Computed values

PET-OMAD-S (machine-learned potential) gives strontium titanate [R3m] an energy relative to the P4mm structure of 0.02 meV/atom.
PBE predicts that cubic perovskite lead titanate (optimization started from an orthorhombic Pmmm cell) has an energy relative to the P4mm structure of 43.78 meV/atom.